Calculated properties

## galena (PbS) (Fm-3m), (001) surface, 15.0 Å film
SCAN results
ionization energy: 4.62 eV
observed: PbS (Fm-3m): ionisation energy 5 eV (photoemission threshold)

## (100)-oriented Ga₃PAsSb surface (Imm2), 4.0 Å film
HSEsol results
ionization energy: 5.17 eV

## (100)-oriented GaTlSeTe surface (P4/mbm), 12.7 Å film
DFT (PBE) results
ionization energy: 5.44 eV

## (11-20)-oriented Ge₃Si surface (R3m), 6.0 Å film, hydrogen-capped
DFT (PBE) results
ionization energy: 4.52 eV